{"formula": "Ru", "sg": "P63/mmc", "case": "Ti-Cl pair (Ti on Ru's site and Cl off-centre on a vacant Ru site), 96-site supercell", "xc": "DFT (r2SCAN)", "remark": "not checked against measurements; may include binding to the vacancy beside Cl; only an order of magnitude, with no vibrational entropy", "log₁₀ K_pair at 100 °C (dilute-limit equilibrium ratio of pair concentration to the product of isolated-solute concentrations, all per host atom)": 5.7, "log₁₀ K_pair at 400 °C (dilute-limit equilibrium ratio of pair concentration to the product of isolated-solute concentrations, all per host atom)": 3.4}
{"formula": "cubic Mo", "sg": "Im3̄m", "case": "Cl_Mo-O_i pair, 108-site supercell", "xc": "RPBE on rescaled r2SCAN geometries", "remark": "not checked against measurements; the interaction reaches far, so further shells and periodic images may matter; only an order of magnitude, with no vibrational entropy", "log₁₀ K_pair at 100 °C (dilute-limit equilibrium ratio of pair concentration to the product of isolated-solute concentrations, all per host atom)": 24.1, "log₁₀ K_pair at 400 °C (dilute-limit equilibrium ratio of pair concentration to the product of isolated-solute concentrations, all per host atom)": 13.1}